Calculated properties

crystal	symmetry	system	experiment	method	theoretical bandgap energy [eV]
beta-MgCl2	P-3m1	sheet, 4 layers	bulk MgCl2 (R-3m): band gap = 9.2 eV	LDA	5.0
Ba2ZrPbO6	P4/mmm	-	-	PBE	0.6